DFT (PBEsol) run on Na2SiO3 [Cmc2_1] finished: low-frequency dielectric constant = 5.5
DFT (PBE) run on TiSiO4 [C2] finished: heat of formation = -2.91 eV atom⁻¹
DFT-LDA run on chalcopyrite MgSiP2, -1.5% isotropic strain within the (001) plane finished: harmonic mean of the directional hole effective masses = 0.336 mₑ
DFT-LDA run on Cu2PbO2 [C2/c], -2.25% biaxial strain parallel to (010), zero out-of-plane strain finished: strain energy per atom = 8.593 meV/atom, avg. in-plane stress (+ = tension) = -4.617 GPa